First-principles data

- titanium orthosilicate (TiSiO$_4$) (space group Cmmm): HSEsol theoretical E$_g$ (direct) 2.538 eV
- HfZrTi$_2$O$_8$ (space group P2): HSE theoretical E$_g$ (direct) 4.466 eV
- GeSiO4 (space group Imm2), at 5 GPa: HSE06@PBE theoretical E$_g$ (direct) 6.271 eV
- ordered GaSe$_{0.5}$S$_{0.5}$, 2D slab, ε$_{biax}$ = +1% in plane: r²SCAN theoretical E$_g$ (direct) 2.364 eV